First-principles data

At the PBEsol level, Si: the Si(001) surface with 1 C, 2 F and 1 H added, and 1 Si removed, structure 63ebfa shows an E_rel (start = 0) of -7.12 eV.

According to PBEsol, HfO2: monoclinic HfO2 with 1 F and 2 H added, and 1 O removed, in charge state +1, structure 8a9698 has an E_rel (start = 0) of -0.61 eV.

According to PBEsol, MoSe2: monolayer MoSe2 with 1 F, 1 Mo and 1 O added, and 1 Se removed, structure 62b1e6 has an E_rel (start = 0) of -5.34 eV.

According to PBEsol, the 4H-SiC cell with 1 extra Al, 3 extra C and 3 missing Si (structure no. 972022) has an E_rel (start = 0) of -11.45 eV.

According to PBEsol, InSe: monolayer InSe with 1 F and 2 O added, structure eb7f5a has an E_rel (start = 0) of -0.07 eV.

According to r²SCAN, GaAs: GaAs with 1 B and 2 H added, and 1 Ga removed, in charge state −2, structure 3e314a has an E_rel (start = 0) of -0.60 eV.

According to PBEsol, GaN: the GaN(10−10) surface with 4 Mg added and 3 Ga removed, structure 0d5cb4 has an E_rel (start = 0) of -0.66 eV.

At the r²SCAN level, SiO2: α-quartz with 1 C, 2 O and 1 H added, and 1 Si removed, in charge state +1, structure bed52e shows an E_rel (start = 0) of -1.50 eV.